{"compound": "NiAu₂F₈", "space_group": "No. 5", "method": "r2SCAN+U+rVV10", "main component Vzz of the EFG tensor at Au [×10²¹ V/m²]": -28.4, "η of the EFG at Au": 0.27}